formula & symmetry & case & theory & remark & result \\
\hline
bixbyite In$_2$O$_3$ & Ia$\bar{3}$ & H–vacancy defect pair (H$_\text{i}$–V$_\text{In}$), charge -1, spin 1/2, on the In site with 6 O at a mean 2.19 Å, about C1 symmetry, nucleus: O with 4 In at 2.17 to 2.26 Å, 2.67 Å from the atom with the most spin & r²SCAN on HSE06 geometries & this charge is never the stable one; in a test radical the isotropic part was over 25% off the all-electron value & isotropic hyperfine parameter a for ¹⁷O -15.5 MHz; anisotropic part b of the ¹⁷O hyperfine interaction (A∥ = a$_{iso}$ + 2b) -15.4 MHz \\
monoclinic HfO$_2$ & P2$_1$/c & O–Si defect pair (O$_\text{i}$–Si$_\text{Hf}$), charge -1, spin 1/2, about C1 symmetry, nucleus: O with 1 Si at 1.63 Å and 1 Hf at 2.23 Å, part of the defect, 1.98 Å from the atom with the most spin & DD-PBE0 on HSE06 geometries & this charge is never the stable one & isotropic hyperfine parameter a for ¹⁷O -88.4 MHz; anisotropic part b of the ¹⁷O hyperfine interaction (A∥ = a$_{iso}$ + 2b) -78.6 MHz; C$_Q$(¹⁷O) -6.46 MHz; spin-up minus spin-down electron count in the atom's Voronoi cell 0.462 electrons \\